First-principles data

We ran r²SCAN on Cu2MnSnSe2S2 [#5] and found that its K/μ is 2.80, its longitudinal wave velocity is 4.44 km s⁻¹, its transverse elastic wave velocity vt is 2.18 km s⁻¹, its average acoustic velocity is 2.45 km s⁻¹, its Debye temperature is 261 K and its lower limit of lattice thermal conductivity is 0.63 W/(m·K). When Ba5Ga5As [#187] is calculated with r²SCAN (remark: metallic, and in good metals electrons carry most of the heat), the K/μ is 1.56, the longitudinal wave velocity is 3.36 km s⁻¹, the transverse elastic wave velocity vt is 1.98 km s⁻¹, the average acoustic velocity is 2.19 km s⁻¹, the Debye temperature is 211 K and the lower limit of lattice thermal conductivity is 0.42 W/(m·K).